Calculated properties

Compound & Symmetry & Case & Method & Remark & Result \\
\hline
α-AlF3(01-12) at its fivefold-coordinated site & - & reaction Al* + 3 F* + 2 SiBr4(g) → Al vacancy + AlFBr2(g) + 2 SiFBr3(g) at a top Al atom (originally bonded to 5 F), 1.92 nm² cell & HSE06-D3(BJ)//r2SCAN+rVV10 & r2SCAN+rVV10 missed its lab check on which materials etch & total reaction energy per atom removed 4.69 eV \\
gas-phase protolysis Rh(acac)(cod) + N2H4 → Rh(NH2NH)(cod) + Hacac & - & Hacac: acetylacetone (enol), acac: acetylacetonate, cod: 1,5-cyclooctadiene & transition-state theory with Eckart tunneling on ωB97M-V//ωB97X-D3(BJ) & this method missed its lab check on rates & log10 rate constant (cm3 molecule-1 s-1, 100 °C, high-P limit) -24.7; log10 rate constant (cm3 molecule-1 s-1, 200 °C, high-P limit) -22.6; log10 rate constant (cm3 molecule-1 s-1, 300 °C, high-P limit) -21.2; log10 rate constant (cm3 molecule-1 s-1, 400 °C, high-P limit) -20.2 \\
gaseous InMe3(SMe2)⁺ & - & doublet, cation of: (dimethyl sulfide)trimethylindium & ωB97X-D3(BJ) & - & ZPE 4.981 eV \\
C interstitial near the SiO2/4H-SiC(11-20) interface & - & 0.9 Å into the amorphous SiO2 from interface 1, bonded to 1 C + 2 Si at charge +2, bonded to 1 C + 2 Si at charge -2, Fermi level at the VBM of 4H-SiC, against graphite & r²SCAN & one site in one model; includes a wider rearrangement of the stack; the defect moves or rebonds away from this site; not checked against measurements & E_f (q = -1) 6.00 eV \\
an α-In2Se3-type monolayer of In2S3 & - & at -1% biaxial strain, relaxed from a polar start, fourfold metal below and sixfold above & HSE06 on r2SCAN+rVV10 geometries & not checked against measurements; another form is lower than the polar one & computed band gap 2.1 eV \\
hydroxylated α-cristobalite SiO2(101) (single silanols, 4.9 OH/nm²) & - & band of the rock of CH3 bonded to N (the 4th highest in wavenumber of 5 such; 4 modes per cell) at the reacting site after the step O-H* + SiMe2(NMe2)2 → O-SiMe(NMe2)2* + CH4, 1.6 nm² cell & GGA-PBEsol & such values missed their lab check in r2SCAN+rVV10; the product may have lower forms & intensity-weighted mean harmonic frequency 1062 cm^-1 \\
isolated system of one neutral barium atom and one neutral iridium atom & - & lowest electronic state found, relative to the separate atoms & scalar-relativistic Hartree-Fock & not checked against measurements & interaction energy at a separation of 0.9 Å 545.1 eV; interaction energy at a separation of 1 Å 342.4 eV; interaction energy at a separation of 1.1 Å 215.0 eV \\
breakup of the free NbBr⁺ molecular ion into atomic niobium and Br⁺ & - & - & ωB97M-V//ωB97X-D3(BJ) & not checked against measurements; includes a large, rough spin-orbit shift & E_diss at 0 K 8.42 eV \\
aqueous-phase Si–C scission by NH2O⁻ in the Si(OH)3-CH2SiH3 cluster model of SiC or SiCO & - & 3 further explicit waters, etchant at 1 mol/L, associative path & LC-ωPBE-D3(BJ)/SMD//B3LYP-D4 & this method missed its lab check; B3LYP-D4 and ωB97M-V disagree, so the saddle may be misplaced & Gibbs energy of activation at 25 °C taken as the largest increase from the reactants or any preceding minimum 140.9 kJ mol⁻¹; log10 k (Eyring, per bond, k in s⁻¹, 25 °C, 1 M etchant) -11.9 \\
InMe3 adsorbed on chlorinated monoclinic HfO2(-111), with 2.3 terminal Cl and 6.9 bridging Cl per nm² & - & coverage 0.76 per nm², reacted: split into InCH3 (unbound) and C2H6 (unbound), 2 In-C bonds opened and 1 C-C bond formed & RPBE-D3//r2SCAN+rVV10 & not checked against measurements; other products may be lower & energy of reactive adsorption from the gas phase, negative for exothermic adsorption -0.98 eV \\
wurtzite GaN & - & point defect O_{i}, net spin 1 μB at charge +1 and 0 μB at charge 0 & HISS & the same atoms are lower as another defect & generalised configuration coordinate offset ΔQ between the +1 and 0 charge states 3.19 amu^½ Å; ΔR_max between charge states +1 and 0 0.38 Å \\
clean Mo(110) & - & ordered monolayer of the carboxylic acid C13H26O2 (R-COOH → RCOO* + ½ H2, R = dodecyl), 4.09 molecules per nm², 2 per cell & rev-vdW-DF2 & this kind of calculation missed its lab check; a carboxylate has bent over, and binds through its carbon too & z_max(molecules) − z_max(uncoated surface), excluding H atoms 12.6 Å \\
an adlayer of N(CH3)2 on Al-terminated RuAl(100) & - & 1.07 nm² cell & RPBE//rev-vdW-DF2 & not checked against measurements & average formation energy per adsorbate at a coverage of 6.5 nm⁻², relative to gas-phase CH4, NH3 and H2 3.13 eV \\
1T-HfS2 & P-3m1 & interstitial B & HSE06 & a lower state may be missing; this method missed its lab check & lowest thermodynamically stable charge state 0.00 e \\
gaseous CHF2Cl & - & name: chlorodifluoromethane & B2GP-PLYP-D3(BJ)//ωB97X-D3(BJ) & - & first vertical ionization energy 12.50 eV; IE_ad 11.83 eV \\
β-Si3N4(0001) slab terminated by 6.0 NH2 and 6.0 NH per square nanometer of surface & - & surface N atom (bonded to 3 H and Si; donating an H bond to N, donating an H bond to O; level with the adsorbate-free surface's top heavy atom) beside reacted CF3COOH (split into C2F3O2 (with no bond to the surface) and H (on N)), coverage 0.67 per nm² & r2SCAN ΔSCF on r2SCAN+rVV10 geometries & its lab check passed, but had no case like this; other products may be lower & binding energy E_b of the nitrogen 1s level with respect to the vacuum level of the surface without adsorbates (calibrated to one measured line) 404.28 eV; E_B(N 1s) − E_B(substrate N 1s) 3.86 eV; N 1s core-level shift excluding final-state screening, relative to the same line of the substrate 2.80 eV; relaxation contribution to the N 1s chemical shift with respect to the substrate peak 1.06 eV \\
Mg-doped wurtzite ZnO with Mg on 50% of cation sites & - & stress-free, one quasi-random Zn24Mg24O48 cell, single domain & r²SCAN & the same calculation in r2SCAN+rVV10 missed its lab check & piezoelectric modulus d33 16.0 pm/V; piezoelectric modulus d31 -7.1 pm/V; piezoelectric modulus d15 -9.4 pm/V; effective piezoelectric coefficient d33,f of a clamped film along c 8.06 pm/V \\
gas-phase negative ion formation via e⁻ + MoCl3I → MoCl2I⁻ + Cl & - & - & r2SCAN-D4//ωB97X-D3(BJ) & not checked against measurements & 0 K thermochemical limit for the reaction 1.22 eV \\
amorphous In-Ga-Zn oxide (In:Ga:Zn = 3:2:1) & - & O atom (bonded to 2 In, 1 Ga and 1 Zn; 2.60 Å from the defect) at an O vacancy (charge +2; the missing O was bonded to 2 In and 2 Ga; nearest metals In at 2.2 Å, Ga at 2.2 Å, Ga at 2.3 Å, In at 2.4 Å and In at 3.0 Å) & r²SCAN & not checked against measurements; a learned potential made the glass; includes a lasting rearrangement of the glass; without the cell's charged background, about 0.2 eV higher per unit of positive charge; with the core hole its sign may differ & initial-state O 1s binding energy relative to the average for oxygen in the defect-free film 0.03 eV; initial-state ΔBE(O 1s) vs. the same atom without the defect -0.23 eV \\
B4 ZnO & - & Si_{Zn}-Va_{Zn}, charge +1, spin 1/2, about C1 symmetry, nucleus: Zn with 4 O at 1.94 to 2.00 Å, 2.0 Å from the atom with the most spin, the lower in isotropic coupling's size of 2 such & r2SCAN on HSE06 geometries & - & quadrupole coupling constant of ⁶⁷Zn 14.5 MHz; net unpaired spin inside the atomic Voronoi polyhedron 0.010 electrons \\
zinc-blende SiGe & F-43m & interstitial vanadium (V, which isn't a vacancy), an ordered alloy, net spin 2 μB at charge +1 and 1 μB at charge 0, in a metastable form at charge +1 & HISS & a lower electronic state was found; the spin is unsure; the carrier changes its orbital on the way; from an extrapolated curve; such barriers missed their lab check, and real ones can be far lower & height of the crossing point above the initial-state minimum in the configuration coordinate diagram, electron capture at q = +1 0.00 eV \\
gas-phase reaction Sb(OH)3 → Sb(OH)2 + OH & - & - & a collision-limit estimate on ωB97M(2)//PBE0-D3(BJ) & not checked against measurements & log₁₀ of the upper-bound high-pressure-limit rate coefficient in s⁻¹ at 200 °C -24.2; log₁₀ of the upper-bound high-pressure-limit rate coefficient in s⁻¹ at 300 °C -16.9; log₁₀ of the upper-bound high-pressure-limit rate coefficient in s⁻¹ at 400 °C -11.8 \\
wurtzite ZnO with 4.17% Na and 4.17% Sc on the cation sublattice & - & stress-free, one quasi-random Zn44Na2Sc2O48 cell & GGA-PBEsol & not checked against measurements & a lattice parameter 3.254 Å; c-axis lattice parameter 5.219 Å \\
gas-phase reaction of Ru(CO)3 with HCl giving the oxidative-addition product RuHCl(CO)3 & - & - & ωB97X-D3(BJ) & - & entropy change of the reaction at 298 K and 1 bar -147.1 J/(mol K); ΣZPE(products) − ΣZPE(reactants) 10.4 kJ mol⁻¹ \\
gaseous VOBr2⁻ & - & anion of: dibromooxovanadium & ωB97M-V//ωB97X-D3(BJ) & - & spin multiplicity of the ground state 3 \\
monoclinic InGaZnO4 & P2/m & F_{O}-N_{O}, with its cations ordered, in its lowest form at each charge & HSE06 & not checked against measurements & V_rel (q = +1, E_F = VBM) 7.0 Å^3; trace of the relaxation volume tensor for q = +1, E_F at the CBM 10.7 Å^3 \\
clean Pt(111) & - & reaction Ru(PhEt)(Et-chd) → C16H21Ru* + H* (by C-H scission; Ru(PhEt)(Et-chd) = (1-ethyl-1,4-cyclohexadiene)(ethylbenzene)ruthenium), 1.07 nm² cell, gas at 10 Pa & transition-state theory on optB88-vdW//r2SCAN+rVV10 & r2SCAN+rVV10 missed its lab check on sticking probabilities; assumes that the H is carried off; crowded by its periodic images; its electronic state is in doubt; the adsorbed molecule has a nearly broken bond; with estimated vibrations & log10 of the net rate per site in s⁻¹ at 150 °C, ignoring competing reactions 1.2; log10 of the net rate per site in s⁻¹ at 250 °C, ignoring competing reactions 3.5; log10 of the net rate per site in s⁻¹ at 350 °C, ignoring competing reactions 4.0; log10 of the net rate per site in s⁻¹ at 450 °C, ignoring competing reactions 4.0 \\
H2 adsorbed on Ir(111) precovered with 13.6 F per nm² & - & 1.03 nm² cell & optB88-vdW//rev-vdW-DF2 & the same calculation in rev-vdW-DF2 missed its lab check on clean surfaces; it binds differently on the clean surface & adsorption energy penalty vs. the clean surface (positive = weaker binding) -0.72 eV \\
cluster of 2 Bi atoms on Ru(0001) precovered with 0.25 ML of O at hcp sites in a (2×2) pattern & - & lowest flat-lying form & r2SCAN+rVV10 & the slab's magnetism may be an artefact & minimum Bi-Bi interatomic distance in the cluster 3.21 Å; shortest distance to a surface Ru atom 2.69 Å; q_B(cluster) 0.71 e; net Hirshfeld spin moment of the cluster 0.0 μB; binding energy of the cluster to the surface, relative to the free cluster in the same frozen geometry (positive if bound) 5.68 eV \\
vacancy-compensated Gd-doped Pca2₁ Hf0.5Zr0.5O2, Gd on 18.8% of cation sites and vacancies on 4.69% of O sites & - & stress-free, one quasi-random Hf13Zr13Gd6O61 cell, single domain, axis 1 the long one and 3 along the polarization as counted from fluorite & HSE06 & not checked against measurements; the polar phase is strongly distorted; a more distorted form of the stress-free polar phase is lower & piezoelectric modulus d33 -0.7 pm/V; piezoelectric modulus d31 0.5 pm/V; piezoelectric modulus d32 -1.1 pm/V; piezoelectric modulus d15 -0.2 pm/V; piezoelectric modulus d24 9.2 pm/V; effective piezoelectric coefficient d33,f of a clamped film along c -0.95 pm/V \\
conversion of adsorbed RhCl2 and adsorbed hydrogen into adsorbed RhCl and adsorbed HCl on Al/Rh-terminated RhAl(110) & - & - & optB88-vdW//rev-vdW-DF2 & the same calculation in rev-vdW-DF2 missed its lab check; only an estimate, as no saddle converged & E_a relative to separately adsorbed reactants 1.64 eV \\
clean W(110) & - & ordered monolayer of the alkyne C6H10 (R-C≡CH → RCC* + ½ H2, R = butyl), 4.72 molecules per nm², 1 per cell & optB88-vdW on rev-vdW-DF2 geometries & not checked against measurements; noisy by about 0.05 eV & bare-surface work function Φ_0 5.07 eV \\